* ordered Si0.5Ge0.25Sn0.25 (#25), +1% biaxial strain in the (001) plane: GGA-PBE (remark: without LO-TO splitting) ω_max(Γ) 422 1/cm
* wolframite-type NbScO4 (#13), +1% biaxial strain in the (001) plane: rSCAN E_strain 1.855 meV/atom, mean in-plane normal stress in the tension-positive convention 2.931 GPa